formula & space group & system & theory & remark & result \\
\hline
Cu$_{2}$CdSiTe$_{2}$Se$_{2}$ & #42 & cadmium vacancy defect (Vac$_{\mathrm{Cd}}$), optimal growth conditions for forming the defect & r2SCAN+rVV10 with HSE06 band edges & - & defect formation energy ΔH$_{D}$,q (q = 0, E$_{F}$ = E$_{V}$) 1.47 eV; defect formation energy ΔH$_{D}$,q (q = -1, E$_{F}$ = E$_{V}$) 1.51 eV; defect formation energy ΔH$_{D}$,q (q = -2, E$_{F}$ = E$_{V}$) 1.69 eV \\
GdTi0.125Sc0.875O3 & Pnma & random alloy & HSE06 hybrid DFT & - & calculated energy band gap 2.6 eV \\
HgZnTe$_{2}$ & #115 & mercury-on-zinc antisite (Hg$_{\mathrm{Zn}}$), optimal growth conditions for forming the defect & r2SCAN+rVV10 with HSE06 band edges & - & defect formation energy ΔH$_{D}$,q (q = +2, E$_{F}$ = E$_{V}$) 0.97 eV; defect formation energy ΔH$_{D}$,q (q = +1, E$_{F}$ = E$_{V}$) 0.41 eV; defect formation energy ΔH$_{D}$,q (q = 0, E$_{F}$ = E$_{V}$) 0.00 eV \\
AgSb2F12 & P-1 & (100) surface, ending in F over 2 F & r2SCAN+rVV10 & - & local moment on the silver atoms nearest the surface 0.60 μB \\
Zr$_{8}$N$_{7}$ (20$\bar{1}$) surface & #12 & terminated by Zr$_{4}$N$_{4}$ over Zr$_{4}$N$_{3}$ & r2SCAN meta-GGA & - & work function Φ 2.2 eV \\
SnTe$_{0.733}$Sb$_{0.267}$ & #225 & random substitutional alloy & r2SCAN+rVV10 & - & enthalpy of mixing 17.7 meV/atom; Ω (regular solution model) 0.181 eV per shared site; ρ$_{calc}$ 6.67 g/cm3; unit-cell volume increase over the Vegard value -1.0 % \\
Na$_{3}$SbO$_{3}$ (310) surface & #217 & terminated by Na (out of NaO) over O (out of NaO), Sb, Na (out of NaSb), half a plane of Na$_{2}$O$_{2}$, O, Na (out of NaO), Na (out of NaO), O (out of NaO), O (out of NaO) and O, from the bulk band edges & HSE06 hybrid DFT & - & CBM depth below vacuum 0.6 eV \\
Rb$_{2}$Li$_{2}$SiO$_{4}$ & #2 & lithium vacancy defect (Vac$_{\mathrm{Li}}$), 2i position, fractional coordinates 0.43, 0.19, 0.44 & r2SCAN with HSE06 band edges & further charges may be stable & emission linewidth at room temperature for electron capture by the 0 charge state 0.76 eV \\
InGa$_{3}$N$_{4}$ & #156 & nickel-for-gallium substitution (Ni$_{\mathrm{Ga}}$), Wyck. 1b, frac. coords. 1/3 2/3 0.26 & r2SCAN with HSE06 band edges & further charges may be stable & photoluminescence linewidth at room temperature for recombination of a valence-band hole with the defect in charge state -1 0.35 eV \\
HfZrO4 & Pc & La on Hf's site next to W on Hf's site, an ordered alloy & r2SCAN meta-GGA & - & (+2/+1) double donor level above the valence band -0.11 eV; (+1/0) donor level above the valence band 2.63 eV; (0/−1) acceptor level above the valence band 3.02 eV; (−1/−2) double acceptor level above the valence band 4.05 eV \\
BaCr(PO4)2 & C2/m & - & r2SCAN meta-GGA & - & net magnetic moment μ 0.0 μB/atom \\
Cu$_{2}$GaF$_{6}$ (100) surface & #58 & terminated by 2 F over F & r2SCAN meta-GGA & - & outward displacement of the outermost F atoms relative to the slab centre -0.38 angstrom \\